DFT results

| crystal | symmetry | system | theory | remark | substitutional energy [eV] |
|---|---|---|---|---|---|
| bismuth platinum oxide (Bi2Pt2O7) | Fd-3m | As on the Bi site, site fraction 1/8 | MACE-MPA-0+D3(BJ) (machine-learned potential) | - | 0.93 |
| lithium mercury bromide (Li2HgBr4) | P-42m | Ga on the Hg site, site fraction 1/4 | DFT-r2SCAN | - | 0.05 |
| kyanite (Al2SiO5) | P-1 | Li on the Si site (site 2 of 2), site fraction 1/8 | DFT-r2SCAN | doubtful: the cell isn't fully relaxed | 10.03 |
| Al1 Cu1 S1 Te1 | I212121 | Cl on the S site, site fraction 1/8 | DFT-PBEsol | - | 1.37 |
| red lead (Pb3O4) | - | Pd on the Pb site (6-fold site), site fraction 1/12 | r2SCAN+rVV10 | - | 1.63 |
| Mg2ZrRh intermetallic | F-43m | Cd on the Mg site (next to 4 Mg and 4 Zr), site fraction 1/16 | DFT-r2SCAN | - | -0.29 |
| Pt2Ni2Cu2Al9 intermetallic | P-3m1 | Ga on the Al site (next to 6 Ni), site fraction 1/27 | r2SCAN+SOC | doubtful: it includes the strain energy of another functional's geometry | 0.43 |
| CoPt2 | P-62m | Ni substituting for Pt (12-fold site), 1 in 18 | DFT-PBEsol | - | -0.01 |
| plutonium platinum silicide (PuPt2Si2) | Cmme | Sb on the Si site (4-fold site), site fraction 1/12 | DFT-PBEsol | not the ground state | 1.56 |
| scandium sulfide (Sc2S3) | Fddd | Co on the Sc site (site 2 of 2), site fraction 1/16 | DFT-PBEsol | - | 5.49 |
| calcium ruthenium iridium silicide (Ca2RuIr3Si4) | P-4m2 | Pd on the Ru site, site fraction 1/4 | DFT-PBEsol | - | -0.41 |
| AuCu4Sn3 intermetallic | Pmm2 | Pt on the Au site, site fraction 1/4 | PET-MAD-S 1.6 (machine-learned potential) | - | 0.04 |
| cadmium indium gallium oxide (CdInGaO4) | Cm | F on the O site (next to 2 Cd, 1 Ga and 1 In), site fraction 1/16 | r2SCAN+D3(BJ)-ATM | - | -0.54 |
| CaSiN2 | Pna21 | S substituting for N (site 2 of 2), 1 in 16 | BLYP | doubtful: it includes the strain energy of another functional's geometry | 2.64 |
| tantalum vanadium carbide (TaV2C2) | R-3m | Zr on the vanadium site, site fraction 1/14 | DFT-PBEsol | - | -0.11 |
| Bi-I | - | Ag at a substitutional site, site fraction 1/32 | DFT-r2SCAN | doubtful | 1.34 |